First-principles data

HfNiSi (space group F-43m) was studied in GGA-PBE, where its enthalpy of formation equals -0.8 eV atom⁻¹.